Simulation summary

At the GGA-PBEsol level, Ga_Hg in HgCd3Se4 in Pmn2_1 (1 of 4 replaced) shows a substitution energy of -0.12 eV.